SiO2(101) (α-cristobalite, 4.9 single silanols/nm²), band of the bend of OH bonded to Ta (mixed with the antisymmetric Ta-O stretch of OH bonded to Ta; the 3rd highest in wavenumber of 3 such; one mode per cell) at the reacting site before the step Ta-O-H* + HfCl4 → Ta-O-HfCl3* + HCl (earlier: TaCl5 binds at O-H and loses Cl as HCl, then H2O replaces the grafted group's Cl with OH, releasing HCl (four times)), 1.6 nm² cell by PBEsol (remark: such values missed their lab check in r2SCAN+rVV10) => harmonic vibrational wavenumber ν̃ 524 1/cm
β-Si3N4(0001) with 6.0 OH and 6.0 NH per nm², band of the N-H stretch of hydrogen-bonded NH bonded to two Si (one mode per cell) at the reacting site after the step O-H* + Hf(NMe2)4 → O-Hf(NMe2)3* + HNMe2, 1.5 nm² cell by r²SCAN+rVV10 (remark: such values missed their lab check in r2SCAN+rVV10; the product may have lower forms) => harmonic vibrational wavenumber ν̃ 3528 1/cm, harmonic frequency ω of the deuterated analog (D for H) 2577 1/cm
Si(100)-(2×1), with one OH and one H on each dimer, and every OH on the same side of the row, loss peak (mostly the Si-H stretch of SiH bonded to three Si) in the infrared difference spectrum (after less before, reacting groups only, field normal to the surface, 20 cm-1 line width) of the step O-H* + O-HfCl3* → (O)2HfCl2* + HCl (earlier: HfCl4 binds at O-H and loses Cl as HCl), 1.2 nm² cell by r²SCAN+rVV10 (remark: the product may have lower forms) => harmonic vibrational wavenumber ν̃ 2186 1/cm
3C-SiC (F-43m), C on Si's site next to P on Si's site, 3C polytype, charge +1, Cs symmetry, local vibrational mode: the 2nd highest of 6, mostly of atoms other than the defect's C and P, in a phonon gap by HSE06 at r²SCAN's lattice (remark: its lab check passed, but had no case like this) => ω_harm 731 1/cm
hydroxylated m-HfO2(-111) surface (OH coverage: 2.3 nm⁻² terminal, 2.3 nm⁻² bridging), band of the Mo-C stretch of C bonded to Mo and O (mixed with the skeletal bend at C bonded to Mo and O; the lower in wavenumber of 2 such; one mode per cell) at the reacting site after the step Mo(CO)6 → Mo(CO)5* + CO, 1.3 nm² cell by PBEsol (remark: such values missed their lab check in r2SCAN+rVV10; the product may have lower forms) => harmonic vibrational wavenumber ν̃ 393 1/cm
OH-terminated amorphous InGaZnO4 (6.9 OH nm⁻²), band of the bend of OH bonded to Ga (mixed with the bend of OH bonded to two Zn; the lower in wavenumber of 2 such; one mode per cell) at the reacting site before the step O-H* + O-AlCl2* → (O)2AlCl* + HCl (earlier: AlCl3 monomer binds at O-H and loses Cl as HCl), 1.2 nm² cell by r²SCAN+rVV10 (remark: such values missed their lab check in r2SCAN+rVV10; one small patch, and a learned potential made the glass; other bonds also changed, which the equation doesn't show) => harmonic vibrational wavenumber ν̃ 819 1/cm
bare Ir(111), band of the Ta-Cl stretch of Cl bonded to Ta (one mode per cell) at the reacting site after the step TaCl5 → TaCl4* + Cl*, 1.0 nm² cell by rev-vdW-DF2 (remark: such values missed their lab check in r2SCAN+rVV10; the product may have lower forms) => harmonic vibrational wavenumber ν̃ 367 1/cm
pristine Mo(110), gain peak (mostly the symmetric C-H stretch of CH3 bonded to C) in the infrared difference spectrum (after less before, reacting groups only, field normal to the surface, 20 cm-1 line width) of the step Pt(MeCp)Me3 → Pt(MeCp)Me2* + Me*, 1.1 nm² cell by r²SCAN+rVV10 (remark: such values missed their lab check in r2SCAN+rVV10; other bonds also changed, which the equation doesn't show; the product may have lower forms) => harmonic vibrational wavenumber ν̃ 2968 1/cm
wurtzite GaN (#186), Si–Mn complex (Si(Ga)–Mn(Ga)), charge 0, Cs symmetry, local vibrational mode: the 7th highest of 8, in a phonon gap by r2SCAN (remark: its lab check passed, but had no case like this) => ω_harm 399 1/cm, harmonic frequency with the defect's ²⁸Si replaced by ³⁰Si 393 1/cm
θ-Al2O3, H–N complex (H(i)–N(O)), charge 0, at a 3-fold site of O, Cs symmetry, local vibrational mode: the highest of 2, mainly a stretch of N-H by PBEsol at r²SCAN's lattice => ω_harm 3410 1/cm
bare Ru(0001), gain peak (mostly the C-O stretch of O bonded to C and Ru; the higher in wavenumber of 2 such) in the infrared difference spectrum (after less before, reacting groups only, field normal to the surface, 20 cm-1 line width) of the step W(CO)6 → W(CO)5* + CO*, 1.0 nm² cell by r²SCAN+rVV10 (remark: such values missed their lab check in r2SCAN+rVV10; the product may have lower forms) => harmonic vibrational wavenumber ν̃ 1564 1/cm
pristine W(110), band of the skeletal bend at Si bonded to three C and three W (mixed with the W-C stretch of CH3 bonded to Si and W; symmetric W-Si stretch of Si bonded to three C and three W; one mode per cell) at the reacting site after the step SiMe3(NMe2) → SiMe3* + NMe2*, 1.1 nm² cell by rev-vdW-DF2 (remark: such values missed their lab check in r2SCAN+rVV10; the product may have lower forms) => harmonic vibrational wavenumber ν̃ 323 1/cm